DFT results

Calculations on VP2O7 in P-1 with r²SCAN+U yield a ∂Eg/∂p of 23.3 meV/GPa, a calculated dE_g/d ln V of -0.95 eV, a calculated direct band gap deformation potential ∂Eg,dir/∂ln V of -1.10 eV, a log-log slope of magnetic moment versus volume of 0.05 and a modulus of hydrostatic compression of 40.6 GPa.